Calculated properties

Formula	Case	Functional	Position of the slab's highest filled level on the vacuum scale following the reaction and release of any volatile product [eV]	Lowest unoccupied eigenvalue of the final-state slab (E_vac = 0, any gas-phase product removed) [eV]	Shift in the cell's dipole toward the vacuum after the step and purge of any gaseous product, referenced to the pre-step surface [e Å]
α-cristobalite SiO2(101) with 4.9 single silanols per nm²	reaction O-H* + SiMe(OMe)3 + H2O → O-SiMe(OMe)2* + MeOH + H2O (first ligand exchange), 1.63 nm² cell	r2SCAN+rVV10	-7.09	-1.28	0.28